CSi7 [#8] | GFN1-xTB (tight binding) | density of electronic states g(E) within roughly 0.2 eV on either side of the Fermi level 0.113 states/eV per atom
Au8S [#216], at 2 GPa | DFT (PBEsol) | density of electronic states g(E) within roughly 0.2 eV on either side of the Fermi level 0.137 states/eV per atom
FeCo3B4 [#6], +1.5% uniaxial strain along [001], other dimensions held | DFT (PBE) | density of electronic states g(E) within roughly 0.2 eV on either side of the Fermi level 0.514 states/eV per atom | spin polarisation near the Fermi level -45.57 % | max. atomic spin moment ms 1.094 μB | strain energy Es 2.134 meV atom⁻¹ | uniaxial stress (tension positive) 5.662 GPa
ZrSi2 [#70], +3% biaxial strain in the (001) plane | DFT (PBE) | density of electronic states g(E) within roughly 0.2 eV on either side of the Fermi level 0.344 states/eV per atom
ordered Cd0.5Zn0.5O [#123] | rev-vdW-DF2 | density of electronic states g(E) within roughly 0.2 eV on either side of the Fermi level 0.082 states/eV per atom
MnFePtNi [#99], -2.4% biaxial strain in the (110) plane, other dimensions held | DFT (PBEsol) | density of electronic states g(E) within roughly 0.2 eV on either side of the Fermi level 0.891 states/eV per atom | avg. Fermi velocity vF 3.092 10⁵ m/s | spin polarisation near the Fermi level -21.47 % | max. atomic spin moment ms 3.284 μB | average in-plane normal stress (+ tensile, − compressive) -11.97 GPa
RuCuAl4 [I422], +1% uniaxial strain along [110] | DFT (r2SCAN) | density of electronic states g(E) within roughly 0.2 eV on either side of the Fermi level 0.480 states/eV per atom
VWN2 [Imm2] | DFT (PBE) | density of electronic states g(E) within roughly 0.2 eV on either side of the Fermi level 0.527 states/eV per atom | avg. Fermi velocity vF 3.843 10⁵ m/s
Fe3GeS4O [#187] | DFT (PBEsol) | density of electronic states g(E) within roughly 0.2 eV on either side of the Fermi level 1.107 states/eV per atom | spin polarisation near the Fermi level -48.18 % | max. atomic spin moment ms 3.140 μB
BaTiTe3 [#6] | DFT (PBEsol) (remark: doubtful) | density of electronic states g(E) within roughly 0.2 eV on either side of the Fermi level 0.295 states/eV per atom
CuGaCd [#47] | DFT (LDA) | density of electronic states g(E) within roughly 0.2 eV on either side of the Fermi level 0.317 states/eV per atom | avg. Fermi velocity vF 10.41 10⁵ m/s
ReSTe [R3m] | rev-vdW-DF2 | density of electronic states g(E) within roughly 0.2 eV on either side of the Fermi level 0.849 states/eV per atom | avg. Fermi velocity vF 2.755 10⁵ m/s
TaMoN2 [#164] | DFT (PBE) | density of electronic states g(E) within roughly 0.2 eV on either side of the Fermi level 0.403 states/eV per atom | avg. Fermi velocity vF 5.996 10⁵ m/s
ZrTi3Si3Ge [#6], -2.25% biaxial strain in the (001) plane, other dimensions held | DFT (PBE) | density of electronic states g(E) within roughly 0.2 eV on either side of the Fermi level 0.299 states/eV per atom | strain energy Es 18.30 meV atom⁻¹ | average in-plane normal stress (+ tensile, − compressive) -8.412 GPa
Mn2NCl [R-3m] | DFT (r2SCAN) (remark: not the ground state) | density of electronic states g(E) within roughly 0.2 eV on either side of the Fermi level 0.312 states/eV per atom | avg. Fermi velocity vF 2.722 10⁵ m/s | spin polarisation near the Fermi level -15.36 % | max. atomic spin moment ms 4.103 μB
Cr3B4 [#71], +4.5% biaxial strain in the (100) plane | MS2 | density of electronic states g(E) within roughly 0.2 eV on either side of the Fermi level 0.606 states/eV per atom | strain energy Es 66.69 meV atom⁻¹ | average in-plane normal stress (+ tensile, − compressive) 28.50 GPa